Calculated properties

rutile TiO2 with 1 Ti replaced by In and 1 by P in a supercell of 8 formula units, lowest arrangement found, stress-free, space group Cm, the ideal rutile cell's axes a ≤ b | r²SCAN+rVV10 (remark: not checked against measurements; the cell is polar, so this may be a frozen ferroelectric's response; undoped rutile TiO2 comes out much too soft; includes local shifts around the defects) | ionic polarization from formal charges 22.3 μC/cm²
α-cristobalite SiO2(101) with 4.9 single silanols per nm², N atom (in a molecule with no bond to the surface; bonded to 2 C and Si; accepting an H bond from O; one of 2 alike) of intact adsorbed SiH2(NEt2)2, coverage 0.61 per nm² | r²SCAN ΔSCF on r²SCAN+rVV10 geometries (remark: its lab check passed, but had no case like this) | core-level N 1s binding energy (from the vacuum level of the adsorbate-free surface, calibrated to one measured line) 404.21 eV